Within r²SCAN, a vacancy–Hf defect pair (v_Al–Hf_Al) in α-alumina (R-3c, No. 167) (in its lowest form at each charge) (remark: the supercell may bias an open shell's anisotropy; not checked against measurements) is found to have an algebraically smallest eigenvalue of P_ij, the elastic dipole tensor, in the 0 charge state (positive if the crystal expands) of 11.9 eV, an intermediate principal elastic dipole component, charge 0 (sign convention: positive = expansive) of 19.0 eV and a P_1 in the 0 charge state (elastic dipole principal values ordered P_1 ≥ P_2 ≥ P_3, positive for dilatation of the crystal) of 26.8 eV.

A Cu–Ca defect pair (Cu_i–Ca_Hf) in monoclinic hafnium oxide (P21/c, No. 14) (in its lowest form at each charge) was studied in HSE (remark: not checked against measurements), where its minimum eigenvalue of the elastic dipole tensor P(q = -1), electron chemical potential at the VBM (positive for a defect that expands the host) equals 12.7 eV, its P_2 (principal elastic dipole components ordered P_1 ≤ P_2 ≤ P_3, positive = expansive), q = -1, E_F = E_VBM equals 18.9 eV and its largest principal elastic dipole component, q = -1, Fermi level referenced to and set at the VBM (positive sign for lattice dilation) equals 21.0 eV.

Within HSE, B on Ga's site next to Fe on Ga's site in wurtzite GaN (P63mc) (in its lowest form at each charge) (remark: not checked against measurements) is found to have a minimum eigenvalue of the elastic dipole tensor P(q = -1), electron chemical potential at the VBM (positive for a defect that expands the host) of -16.0 eV, a P_2 (principal elastic dipole components ordered P_1 ≤ P_2 ≤ P_3, positive = expansive), q = -1, E_F = E_VBM of -12.1 eV and a largest principal elastic dipole component, q = -1, Fermi level referenced to and set at the VBM (positive sign for lattice dilation) of -11.8 eV.

A Si–Sc defect pair (Si_Al–Sc_Al) in 2H-aluminum nitride (in its lowest form at each charge) was studied in DD-r2SCAN (remark: not checked against measurements), where its minimum eigenvalue of the elastic dipole tensor P(q = +1), electron chemical potential at the VBM (positive for a defect that expands the host) equals 1.9 eV, its P_2 (principal elastic dipole components ordered P_1 ≤ P_2 ≤ P_3, positive = expansive), q = +1, E_F = E_VBM equals 4.5 eV and its largest principal elastic dipole component, q = +1, Fermi level referenced to and set at the VBM (positive sign for lattice dilation) equals 7.5 eV.